{"formula": "Ti-Mo-W-Rh compound Ti6MoW3Rh2", "sg": "I4mm", "xc": "LDA", "remark": "doubtful: it includes the strain energy of another functional's geometry", "mixing energy relative to Ti3Mo2Rh and Ti3W2Rh in the P4/mmm structure [meV/atom]": 1.216}
{"formula": "Ti-Mo-W-Rh compound Ti3MoWRh", "sg": "I4/mmm", "xc": "LDA", "remark": "doubtful: it includes the strain energy of another functional's geometry", "mixing energy relative to Ti3Mo2Rh and Ti3W2Rh in the P4/mmm structure [meV/atom]": 2.939}